Calculated properties

Formula, System, Method, Remark, ¹⁷O NMR quadrupolar coupling parameter C_Q [MHz]
low-density a-InGaZnO₄ (ρ = 4.75 g/cm³), "O atom (bonded to 3 In and 1 Ga; 3.12 Å from the defect) at an O vacancy (charge 0; the missing O was bonded to 1 In, 1 Ga and 1 Zn; nearest metals In at 1.6 Å, Ga at 1.7 Å, Zn at 1.8 Å, In at 3.7 Å and Zn at 4.0 Å)", HSE06 on r2SCAN geometries, such values missed their lab check; a learned potential made the glass, -3.09